Calculated properties

Calculations on Ta₄AlGe (I422) with r2SCAN yield a mass per unit volume of 13.53 g/cm³, a decomposition energy ΔEd (compound minus competing phases) of 43 meV/atom, a cohesive energy (E_coh) of 6.86 eV atom⁻¹ and a density of states at the Fermi energy of 0.53 per eV per atom.

With r2SCAN+rVV10, we obtain for AgTaWO₆ (R3) an atomic volume of 13 A^3/atom.

With band alignment in G0W0 (on r2SCAN's bands), we obtain for Mg₂Sn₂AsP₃(111̄) (C2) (remark: about 0.7 eV less on a face of like energy) a one-shot GW electron affinity at the most stable facet of 4.13 eV.

Calculations on La₃MgN(211) (Pm3̄m) with r2SCAN yield a vacuum work function of 2.5 eV.

Calculations on Cu₂CdSnTe₄(110) (I4̄) with r2SCAN yield a specific surface energy of 0.4 J/m².

Calculations on CeSn₃O₈ (Immm) with HSE06 yield a theoretical band gap of 3.3 eV.

Calculations on NbSbO₄ (Pbcn) with r2SCAN yield a net magnetic moment μ of 0.0 μ_B/atom.

With r2SCAN0, we obtain for YZn₈Ti₇F₄₈ (R3̄) a theoretical band gap of 0.7 eV.

With r2SCAN, we obtain for Nb₃W(210) (Fm3̄m) a specific surface energy of 2.8 J/m².

With r2SCAN, we obtain for Ca₁₆TiGe₁₅O₄₈(101) (P1̄) a specific surface energy of 1.4 J/m².

Calculations on substitutional fluorine on the nitrogen site (F_N) in Ca₄ZrN₄ (P1̄) with the study of a defect in HSE06 (with r2SCAN's lattice and size correction) yield a HSE06 donor charge transition level below the conduction band minimum of 0.57 eV and a distance of the deepest charge transition level from the closer band edge, calculated with HSE06 of 0.57 eV.

With r2SCAN+rVV10, we obtain for Hg3TeS2 (Cc) a mass per unit volume of 7.75 g/cm³, a decomposition energy ΔEd (compound minus competing phases) of 43 meV/atom and a cohesive energy (E_coh) of 1.99 eV atom⁻¹.